First-principles data

Q: What does LAK + Boltzmann transport give for hcp Ru(11-20) with a flat, clean surface (primitive surface cell) (remark: the same calculation in r2SCAN missed its lab check)?
A: The diffuseness 1 - p of electron scattering (share of drift momentum lost, 0 if specular) is 0.660, the added resistivity times thickness per surface of a thick film (averaged over current directions) is 5.07 μΩ cm nm, the added resistivity times thickness per surface of a thick film (current along [0001]) is 2.65 μΩ cm nm, the added resistivity times thickness per surface of a thick film (current along [1-100]) is 7.49 μΩ cm nm, the diffuseness 1 - p of electron scattering (share of drift momentum lost, 0 if specular) (before relaxation) is 0.655 and the added resistivity times thickness per surface of a thick film (if it were fully diffuse) is 7.68 μΩ cm nm.

Task: estimate the PBEsol + Boltzmann transport result for bcc Mo(100) roughened by a compact island of about half a monolayer of its own atoms (159 Å² surface cell) (remark: the same calculation in r2SCAN missed its lab check; the bare face reconstructs in this cell).
Answer: diffuseness 1 - p of electron scattering (share of drift momentum lost, 0 if specular) 0.816 and added resistivity times thickness per surface of a thick film 10.00 μΩ cm nm

Task: estimate the PBEsol + Boltzmann transport result for CsCl-type NiAl(110) with 7.5 O atoms per nm², deposited at random and annealed (mean of 2 samples, 93 Å² surface cell) (remark: the same calculation in r2SCAN missed its lab check on pure metals).
Answer: diffuseness 1 - p of electron scattering (share of drift momentum lost, 0 if specular) 0.879, added resistivity times thickness per surface of a thick film (averaged over current directions) 12.10 μΩ cm nm, added resistivity times thickness per surface of a thick film (current along [001]) 8.41 μΩ cm nm and added resistivity times thickness per surface of a thick film (current along [1-10]) 15.82 μΩ cm nm

Task: estimate the PBEsol + Boltzmann transport result for Zr-terminated CrB-type ZrSi(010) with a flat, clean surface (cut with its top layer 0.67 Å above the next (Si) layer, primitive surface cell) (remark: the same calculation in r2SCAN missed its lab check on pure metals).
Answer: diffuseness 1 - p of electron scattering (share of drift momentum lost, 0 if specular) 0.064, added resistivity times thickness per surface of a thick film (averaged over current directions) 2.28 μΩ cm nm, added resistivity times thickness per surface of a thick film (current along [001]) 3.07 μΩ cm nm, added resistivity times thickness per surface of a thick film (current along [100]) 1.50 μΩ cm nm, diffuseness 1 - p of electron scattering (share of drift momentum lost, 0 if specular) (before relaxation) 0.073 and added resistivity times thickness per surface of a thick film (if it were fully diffuse) 35.64 μΩ cm nm